At the rev-vdW-DF2//r2SCAN+rVV10 level, the etch step SF6(g) → 4 F (each on 1 Si) + SF2 (on 1 C) (SF6 breaking its S-F bond) on clean (11-20) surface of 4H-SiC (A = 1.07 nm² per surface cell) (remark: not checked against measurements) shows a binding energy of the reactant on the surface before reaction (negative if bound) of -0.23 eV.
At the PBEsol on r2SCAN geometries level, Nb on Si's site in RuSi in Pm-3m (rich limits set by the pure elements or spontaneous vacancies, ignoring other compounds) (remark: not checked against measurements; may not be converged with the cell's size) shows a dissolution energy of Nb from bulk Nb (Ru-rich) of 0.38 eV and a dissolution energy of Nb from bulk Nb (Si-rich) of 1.30 eV.